First-principles data

tetragonal ordered ZnS0.8Se0.2 (100) surface in I-4m2, 5.7 Å thick film | PBEsol+D3(BJ) | IP: 5.90 eV
trigonal H6MnNaRb2 (11-20) surface in P-3m1, 8.9 Å thick film | MACE-MPA-0+D3(BJ) (machine-learned potential) | surface energy γ: 0.34 J/m²
PtPd3Bi8 in R-3, (0001) surface, 3.9 Å film | r2SCAN+SOC (remark: doubtful) | density of states N(E) averaged over approximately EF ± 0.2 eV: 0.454 states/eV per atom
tetragonal ordered In0.8Al0.2P in I-4m2 | LDA (remark: without LO-TO splitting) | maximum zone-center phonon frequency (no LO-TO splitting): 414 cm⁻¹
trigonal Mo2S7TeV2 in P3m1, neutral tellurium antisite on the sulfur site (site 6 of 7), supercell of 36 atoms | PBEsol+DMFT | largest lasting magnetic moment of any d shell in the paramagnetic regime: 0.518 μ_B | highest instantaneous on-site magnetic moment of the d electrons: 1.833 μ_B
hexagonal CaInPt2 (10-10) surface in P6_3/mmc, 7.9 Å thick film | r²SCAN | mean NN distance: 2.729 Å | extent of the slab's atomic coordinates along the surface normal: 6.287 Å | closest atom–atom distance: 2.610 Å
rhombohedral Al4Co2IrNi in R-3m | GGA-PBEsol | density of states N(E) averaged over approximately EF ± 0.4 eV: 0.462 states/eV per atom | spin polarisation near the Fermi level: 2.53 % | maximum local spin moment: 0.483 μ_B
hexagonal MgYZn (10-10) surface in P-62m, 6.4 Å thick film | r²SCAN | mean NN distance: 2.855 Å | extent of the slab's atomic coordinates along the surface normal: 4.960 Å | closest atom–atom distance: 2.744 Å
rhombohedral N2ScZr in R-3m | HSE | density of states N(E) averaged over approximately EF ± 0.4 eV: 0.186 states/eV per atom
NbTi2Te6 in C2/m, sheet, 1 layer | rev-vdW-DF2 | heat of formation: -0.51 eV atom⁻¹
monoclinic Cr2Ga2S5Se in Cm | HSE | net spin moment: 0.60 μB/atom
scheelite-type CrO4Sr (001) surface, 6.1 Å thick film | HSE | surface energy γ: 0.34 J/m²
tetragonal Ag2CaGa2 in I4/mmm, tin substitutional on gallium, on 1 of 18 sublattice sites | r²SCAN | density of states N(E) averaged over approximately EF ± 0.4 eV: 0.461 states/eV per atom
BaMgAsH in P3m1 | GLLB-SC | calculated energy band gap: 3.54 eV
orthorhombic AlAs2B2P in Imm2 | HSE12s | calculated minimum direct band gap: 2.035 eV
monoclinic Al2Pd2Zn3 (100) surface in C2/m, 8.7 Å thick film | BLYP | calculated energy band gap: 0.00 eV
tetragonal HfO4W (110) surface in I4_1md, 9.6 Å thick film | LDA | IP: 4.60 eV
rhombohedral Ba3O9Sc4 in R-3m | MACE-MPA-0+D3(BJ) (machine-learned potential) | bulk modulus B: 126 GPa
orthorhombic AlPdPt2 in Fmmm, gallium substitutional on aluminum, on 1 of 8 sublattice sites | HSE | density of states N(E) averaged over approximately EF ± 0.4 eV: 0.408 states/eV per atom
Sn7Ge2Si5 in R3m | rev-vdW-DF2 | density of states N(E) averaged over approximately EF ± 0.4 eV: 0.097 states/eV per atom
hexagonal Ni5Pd in P-62m | HSE | density of states N(E) averaged over approximately EF ± 0.2 eV: 0.382 states/eV per atom | spin polarisation near the Fermi level: -41.28 % | maximum local spin moment: 0.945 μ_B
Co3Pt2Ni3 in P-4m2, neutral Pt-on-Ni antisite (next to 4 Co, 4 Ni and 4 Pt), 32-atom cell, from the pure elements | GGA-PBEsol | energy of formation: 0.08 eV
triclinic CuO6Ta2 (100) surface in P-1, 14.6 Å thick film | HSE (remark: not the ground state) | IP: 7.29 eV
tetragonal LaMgPdSi2 (100) surface in I-4m2, 10.4 Å thick film | r²SCAN | surface energy γ: 1.45 J/m²
tetragonal La2MgY in I-4m2 | SevenNet-l3i5 (machine-learned potential) | cell volume per atom: 32.4 A^3/atom
tetragonal GeO8SiSn2 in I-4m2 | TASK | calculated energy band gap: 3.55 eV
trigonal Cl2GeY2 in P-3m1 | HSE06+D3 | calculated minimum direct band gap: 1.031 eV
CrGeTa, slab cut parallel to the (10-10) plane, film thickness ~12 Å, plane indexed on the ordered lattice | HSE | density of states N(E) averaged over approximately EF ± 0.2 eV: 0.301 states/eV per atom | spin polarisation near the Fermi level: -34.34 % | maximum local spin moment: 3.010 μ_B
hexagonal AgF4K3 in P6_3/mmc | optB88-vdW (remark: doubtful: it includes the strain energy of another functional's geometry) | alloy formation enthalpy from the P63/mmc parent compounds AgF and KF: 14.27 meV atom⁻¹
orthorhombic Co12Ta3Ti in Immm | PET-OMat-S (machine-learned potential) | G_VRH: 97.35 GPa | E_VRH: 251.7 GPa | highest Gamma-point phonon wavenumber of the calculated cell: 253.2 cm⁻¹ | alloy formation enthalpy from the I4/mmm parent compounds TiCo3 and TaCo3: 1.738 meV atom⁻¹ | Poisson's ratio (Hill): 0.293 | polycrystalline longitudinal sound velocity: 5.458 km s⁻¹
tetragonal Ga2Mg3N8Si3 in P-4, neutral magnesium antisite on the gallium site (site 2 of 2), supercell of 32 atoms | B3PW91 | calculated maximum gap around the Fermi energy: 3.874 eV | calculated highest occupied to lowest unoccupied eigenvalue gap: 0.000 eV | total spin moment ms of the cell: 1 μ_B | maximum local spin moment: 0.156 μ_B
trigonal Pt2Si in P31m, scandium substitutional on platinum (11-fold site), on 1 of 18 sublattice sites | rev-vdW-DF2 | density of states N(E) averaged over approximately EF ± 0.4 eV: 0.216 states/eV per atom